Q: What does optB88-vdW give for Tl substituting for In in PdZnIn4 [P4/mmm] (1 in 16) (remark: doubtful: it includes the strain energy of another functional's geometry)?
A: The substitution energy is 0.39 eV.

Task: estimate the PBEsol result for Au3Ag3Al2 [No. 189].
Answer: energy of formation -0.24 eV/atom

Task: estimate the PBEsol result for the Au_Pt defect (site 1 of 5) in Pt7Ag5 [No. 25] (1/21 substitution).
Answer: density of states within about 0.4 eV of the Fermi level 0.724 states/eV per atom

Q: What does LDA give for the Mn2Ge(001) surface [No. 139] (slab thickness = 6.1 Å) (remark: doubtful: it includes the strain energy of another functional's geometry)?
A: The surface energy is 1.17 J/m2.

Q: What does MACE-MPA-0 (machine-learned potential) give for the Se_O defect in modified-fluorite RuO2 (1/32 substitution)?
A: The substitution energy is 3.35 eV.

Task: estimate the r2SCAN result for the neutral V_N defect (site 2 of 6) in In2AlN3 [No. 8] (vs. pure elements, 36 atoms/cell).
Answer: defect formation energy 3.26 eV

Task: estimate the HSE06 result for a neutral La interstitial in LaY4 [R-3m] (35-atom cell, Y-rich) (remark: doubtful: it includes the strain energy of another functional's geometry).
Answer: defect formation energy 1.53 eV

Task: estimate the r2SCAN result for the Ti2Ag(100) surface [No. 139] (slab thickness = 7.3 Å).
Answer: density of states within about 0.2 eV of the Fermi level 1.208 states/eV per atom

Task: estimate the r2SCAN result for K2Au2ZrTe4 [No. 21].
Answer: calculated band gap 1.31 eV

Task: estimate the PET-MAD-S 1.6 (machine-learned potential) result for TaPt4 [No. 87].
Answer: volume 15.6 Å³/atom

Q: What does r2SCAN+rVV10 give for the Bi_Sb defect in double perovskite Ba2ScSbO6 (1/4 substitution) (remark: doubtful: it includes the strain energy of another functional's geometry)?
A: The substitution energy is 3.13 eV.

Task: estimate the HSE06+D3(BJ) result for the Ge_Sb defect (next to 3 S and 3 Te) in Sb2S2Te [No. 160] (1/14 substitution) (remark: doubtful: it includes the strain energy of another functional's geometry).
Answer: substitution energy 0.40 eV

Task: estimate the GAM result for the neutral Pt_Pd defect in Ti2MnPt2PdAl2 [No. 115] (vs. pure elements, 32 atoms/cell) (remark: doubtful: it includes the strain energy of another functional's geometry).
Answer: defect formation energy -0.26 eV

Task: estimate the HSE06 result for the Ga2Al2BAs5(11-20) surface [No. 160] (slab thickness = 5.8 Å).
Answer: mean distance to the nearest neighbour 2.294 Å, distance between the film's outermost nuclei 4.618 Å and shortest distance between two atoms 1.732 Å

Task: estimate the PBEsol result for the Cu_Ag defect in Cs4Au3Ag [No. 25] (1/4 substitution).
Answer: substitution energy 0.52 eV

Q: What does PBEsol give for the neutral Sc_Al defect (site 3 of 4) in ScAl2N3 [No. 156] (vs. pure elements, 48 atoms/cell)?
A: The defect formation energy is -0.40 eV.

Task: estimate the r2SCAN result for the Mo_Cd defect in wurtzite CdS [No. 186] (1/18 substitution) (remark: doubtful).
Answer: net spin moment of the cell 0.250 μB and largest spin moment on one atom 0.183 μB

Q: What does OFR2 give for Hf3P [No. 82]?
A: The density of states within about 0.4 eV of the Fermi level is 0.668 states/eV per atom.

Q: What does HSE06 give for the Mg3RhPt2(10-10) surface [No. 164] (slab thickness = 7.6 Å)?
A: The work function is 3.94 eV.

Task: estimate the PBEsol result for the neutral V_Ta defect in TaNiSi [No. 189] (calculated in a cell of 27 atoms).
Answer: density of states within about 0.4 eV of the Fermi level 0.592 states/eV per atom

Q: What does LDA give for the TlAt(001) surface [No. 225] (slab thickness = 10.5 Å)?
A: The electron affinity is 3.56 eV.

Task: estimate the r2SCAN result for the (10-10) surface of Y2Rh3Si [P63/mmc] (14.2 Å film).
Answer: density of states within about 0.2 eV of the Fermi level 0.555 states/eV per atom

Task: estimate the PBEsol result for FeRu3Ga2 [Amm2] (remark: doubtful: it relaxed to a cell whose proportions differ from the given one's by over 8%).
Answer: density of states within about 0.4 eV of the Fermi level 0.775 states/eV per atom, spin polarisation near the Fermi level 4.18 %, largest spin moment on one atom 2.403 μB and energy of mixing from Fe2Ga and Ru2Ga in the Cmcm structure -8.623 meV/atom

Q: What does r2SCAN give for the neutral V_C defect in CdNiC2O6 [No. 148] (calculated in a cell of 40 atoms) (remark: doubtful: the run may have ended in a false, metastable or unconverged electronic or spin state)?
A: The calculated widest gap near the Fermi level is 0.906 eV and the calculated gap between filled and empty levels is 0.044 eV.